Computed values

Crystal & Space group & Method & net spin moment [μ_B/atom] \\
\hline
Cu8Mn & I4/mmm & r2SCAN & 0.00 \\